DFT (PBEsol) predicts that rhombohedral NiCo3Si4 (space group R3, #146) (+0.75% biaxial strain in the (0001) plane) has a DOS within ~0.2 eV of E_F of 0.389 states/eV per atom, a strain energy per atom of 1.559 meV atom⁻¹ and an average in-plane normal stress (+ tensile, − compressive) of 3.168 GPa. DFT (PBEsol) predicts that body-centered cubic metallic lead has a DOS within ~0.2 eV of E_F of 0.574 states/eV per atom and a Fermi velocity averaged over the Fermi surface of 13.42 10⁵ m/s.